DFT results

Au<sub>6</sub>BBi<sub>2</sub> (No. 225), at the lattice parameters of Pd<sub>6</sub>BBi<sub>2</sub>; HSE12s; calculated energy band gap 0.00 eV
mercury zinc sulfide (Hg<sub>3</sub>Zn<sub>2</sub>S<sub>5</sub>) (No. 160), at the lattice parameters of Hg<sub>3</sub>Zn<sub>2</sub>Se<sub>5</sub>; HSE06 hybrid DFT; calculated E<sub>g</sub> (direct) 0.714 eV